DFT results

According to PET-MAD-S 1.6 (machine-learned potential), Ta4NbW5 [Cmmm] has a bulk elastic modulus of 180 GPa.